PBEsol predicts that a (11-20) slab of ordered LaPtSb<sub>0.5</sub>P<sub>0.5</sub> (P3m1) (6.6 Å slab) has a surface energy of 1.2 J/m². rMS-RPBEl gives a (010) slab of ordered Ga<sub>0.5</sub>Al<sub>0.5</sub>As<sub>0.25</sub>Sb<sub>0.75</sub> (Cm) (10.7 Å slab) (remark: doubtful: it includes the strain energy of another functional's geometry) a surface energy of 0.5 J/m². HSE06 gives the (11-20) surface of Sc3C (R-3m) (9.8 Å film) (remark: doubtful: it includes the strain energy of another functional's geometry) a surface energy of 1.5 J/m². r2SCAN gives a (100) slab of Sn<sub>2</sub>PbTe<sub>3</sub> (Immm) (6.7 Å slab) a surface energy of 0.4 J/m². PBEsol predicts that a (10-10) slab of CoW (P6<sub>3</sub>/mmc) (4.1 Å slab) has a surface energy of 3.5 J/m². PET-OMAD-S (machine-learned potential) predicts that the (10-10) surface of Sc3PdAl3Si2 (P-62m) (22.8 Å film) has a surface energy of 1.5 J/m². r2SCAN gives a (110) slab of Pd<sub>3</sub>MoHf<sub>4</sub> (P4/mmm) (6.9 Å slab) a surface energy of 1.9 J/m². r2SCAN predicts that a (110) slab of PdRb<sub>2</sub>F<sub>3</sub>Cl (Amm2) (5.3 Å slab) has a surface energy of 0.3 J/m². r2SCAN gives a (010) slab of MoTi<sub>4</sub> (P2<sub>1</sub>/m) (8.7 Å slab) a surface energy of 2.0 J/m². PET-OMat-S (machine-learned potential) gives a (010) slab of ordered Hf<sub>0.5</sub>Zr<sub>0.5</sub>N (Pmmn) (4.5 Å slab) a surface energy of 1.2 J/m². LDA predicts that the (110) surface of MgZrZn2 (P4/mmm) (10.9 Å film) (remark: doubtful: it includes the strain energy of another functional's geometry) has a surface energy of 1.4 J/m². BEEF-vdW gives a (100) slab of CoYSi (P4/nmm) (3.9 Å slab) (remark: doubtful: it includes the strain energy of another functional's geometry) a surface energy of 1.7 J/m². optB88-vdW gives a (11-20) slab of Y<sub>2</sub>CaTe<sub>3</sub> (P-3m1) (10.9 Å slab) (remark: doubtful: it includes the strain energy of another functional's geometry) a surface energy of 0.9 J/m². PBEsol predicts that the (110) surface of Pt3AuZn2 (P4/mmm) (6.0 Å film) has a surface energy of 1.7 J/m². r2SCAN predicts that a (10-10) slab of Ga<sub>3</sub>Ni<sub>2</sub>RhZr<sub>3</sub> (P-62m) (17.9 Å slab) has a surface energy of 2.3 J/m². MACE-MPA-0 (machine-learned potential) predicts that a (110) slab of chalcopyrite GaAs<sub>0.5</sub>Sb<sub>0.5</sub> (8.4 Å slab) has a surface energy of 0.5 J/m². LDA predicts that the (001) surface of MnAl2Ge (Cmcm) (3.9 Å film) (remark: doubtful: it includes the strain energy of another functional's geometry) has a surface energy of 1.9 J/m². PET-OMat-S (machine-learned potential) gives a (110) slab of Ru<sub>5</sub>Nb<sub>2</sub>Ti<sub>3</sub> (P4/mmm) (4.3 Å slab) a surface energy of 2.2 J/m². HSE06 predicts that a (001) slab of In<sub>2</sub>Ni<sub>2</sub>Ca (C2/m) (9.7 Å slab) (remark: doubtful: it includes the strain energy of another functional's geometry) has a surface energy of 1.0 J/m². r²SCAN+rVV10 gives the (11-20) surface of NaFeO6I (P312) (7.5 Å film) a surface energy of 1.1 J/m². PBEsol predicts that a (100) slab of Sc<sub>4</sub>SiPS<sub>2</sub> (I-4m2) (5.2 Å slab) has a surface energy of 0.9 J/m². HSE06 predicts that the (001) surface of Sr2SiO4 (Fddd) (12.9 Å film) has a surface energy of 0.7 J/m². PBEsol predicts that a (11-20) slab of Zr<sub>2</sub>HfN (R-3m) (6.4 Å slab) has a surface energy of 2.1 J/m². HSE03 gives a (11-20) slab of SnPdAuAg (P3m1) (6.2 Å slab) (remark: doubtful: it includes the strain energy of another functional's geometry) a surface energy of 0.7 J/m².